At the MACE-MPA-0 (machine-learned potential) level, HfTi2C [Cmmm] shows a shear modulus (Hill average) of 39.53 GPa, a Young's modulus (Hill average) of 107.1 GPa, a Poisson's ratio (Hill average) of 0.355, a longitudinal speed of sound in a polycrystal of 4.795 km/s, a transverse speed of sound in a polycrystal of 2.274 km/s and an elastic Debye temperature of 305.2 K.

At the PET-OMAD-S (machine-learned potential) level, Mo3IrAgAl3 [#156] shows a shear modulus (Hill average) of 56.69 GPa, a Young's modulus (Hill average) of 152.3 GPa, an elastic constant C11 of 256.3 GPa, an elastic constant C12 of 123.6 GPa, an elastic constant C13 of 106.1 GPa and an elastic constant C33 of 273.7 GPa.

According to PET-MAD-S 1.6 (machine-learned potential), Pb3HgTe4 [#123] has a shear modulus (Hill average) of 19.01 GPa, a Young's modulus (Hill average) of 49.10 GPa, an elastic constant C11 of 65.58 GPa, an elastic constant C12 of 39.55 GPa, an elastic constant C13 of 16.58 GPa and an elastic constant C33 of 77.25 GPa.

At the PET-OMat-S (machine-learned potential) level, CaZrPd2 [P4/mmm] shows a shear modulus (Hill average) of 27.41 GPa, a Young's modulus (Hill average) of 73.00 GPa, an elastic constant C11 of 113.7 GPa, an elastic constant C12 of 67.30 GPa, an elastic constant C13 of 44.57 GPa and an elastic constant C33 of 111.9 GPa.

At the GGA-PBEsol level, Sn2BiSbSe5 [#8] shows a shear modulus (Hill average) of 21.39 GPa, a Young's modulus (Hill average) of 54.44 GPa, a Poisson's ratio (Hill average) of 0.273, a longitudinal speed of sound in a polycrystal of 3.286 km/s, a transverse speed of sound in a polycrystal of 1.837 km/s and an elastic Debye temperature of 200.4 K.

According to MACE-MPA-0 (machine-learned potential), In3ScO6 [#148] has a shear modulus (Hill average) of 58.75 GPa, a Young's modulus (Hill average) of 155.8 GPa, an elastic constant C11 of 240.4 GPa, an elastic constant C12 of 109.7 GPa, an elastic constant C13 of 114.6 GPa and an elastic constant C33 of 191.4 GPa.

At the PET-MAD-S 1.6 (machine-learned potential) level, GaInF4 [#15] shows a shear modulus (Hill average) of 21.00 GPa, a Young's modulus (Hill average) of 54.24 GPa, a Poisson's ratio (Hill average) of 0.292, a longitudinal speed of sound in a polycrystal of 3.745 km/s, a transverse speed of sound in a polycrystal of 2.030 km/s and an elastic Debye temperature of 278.8 K.

At the PET-OMat-S (machine-learned potential) level, ReVB2 [#38] shows a shear modulus (Hill average) of 171.6 GPa, a Young's modulus (Hill average) of 431.3 GPa, a Poisson's ratio (Hill average) of 0.257, a longitudinal speed of sound in a polycrystal of 6.832 km/s, a transverse speed of sound in a polycrystal of 3.909 km/s and an elastic Debye temperature of 609.1 K.